At the GGA-PBEsol level, the band of the O-H stretch of weakly hydrogen-bonded OH bonded to Hf and Si (one mode per cell) at the reacting site after the step O-HfCl3* + MeOH → O-HfCl2(OMe)* + HCl (earlier: HfCl4 binds at O-H and loses Cl as HCl) on α-cristobalite SiO<sub>2</sub>(101) slab bearing 4.9 single silanols (≡Si-OH) per square nanometer of surface (cell area 1.6 nm²) (remark: not checked against measurements; the product may have lower forms; rough, from few k-points) shows an in-plane infrared intensity I<sub>x</sub> + I<sub>y</sub> per cell of 350 km/mol.